DFT results

K3Ni2O4 (Cmcm) / r2SCAN+rVV10 (remark: the magnetic order is undecided) / net moment 0.11 μB per atom
CuFe₂S₆ (Pmn2₁, No. 31) / GGA-PBE / net moment 0.00 μB per atom
Cr2TcO6 (P42/mnm) / r2SCAN+U / net moment 0.78 μB per atom
Cs5I4Br (I4/m) / HSE / net moment 0.00 μB per atom
NiCrF₆ (R3̄, No. 148) / r2SCAN+U / net moment 0.00 μB per atom
RaBa2Br6 (I4/mmm) / r2SCAN+rVV10 / net moment 0.00 μB per atom
LiMnPO₄·3H₂O (P3, No. 143) / r2SCAN+U+rVV10 (remark: the magnetic order is undecided) / net moment 0.00 μB per atom
Sr₂Mn₂N₃ (C2/c, No. 15) / GGA-PBE / net moment 0.00 μB per atom
NiPt₂Zn (P4/mmm, No. 123) / r²SCAN / net moment 0.30 μB per atom
TaO₂F (Pmma, No. 51) / r2SCAN+rVV10 / net moment 0.00 μB per atom
Cs₂KLiBr₄ (P4₂/mcm, No. 132) / r2SCAN+rVV10 / net moment 0.00 μB per atom
ScTi₂AlC₄ (Immm, No. 71) / r²SCAN / net moment 0.00 μB per atom
Ba₂TiReO₆ (P6₃/mmc, No. 194) / r²SCAN / net moment 0.00 μB per atom
Cs₅Co₂O₇ (P1̄, No. 2) / r2SCAN+U / net moment 0.00 μB per atom
LiRhPb₆ (R3̄, No. 148) / r²SCAN / net moment 0.00 μB per atom
TbLu₃C₂F₂ (R3m, No. 160) / r²SCAN (remark: 4f moments left out) / net moment 0.00 μB per atom